interstitial H in a non-crystalline In-Ga-Zn mixed oxide (In:Ga:Zn = 10:1:1 by moles of metal), charge state q = -1, hydroxyl with r(O–Zn) = 2.09 Å, r(O–In) = 2.20, 2.29 Å and r(H···O) = 2.59 Å to the next O by r²SCAN (remark: a learned potential made the glass; this method's wavenumbers just missed their lab check) -> harmonic vibrational frequency of the O-H stretch 3692 1/cm, O–H bond length 0.969 angstrom, net atomic charge of H from Bader analysis 0.57 e